According to DFT (r2SCAN), YAu₂Ga₄ [Pnma, orthorhombic] has a worst-axis resistivity scaling figure of merit ρ0 × λ of 49.1 ×10⁻¹⁶ Ω m².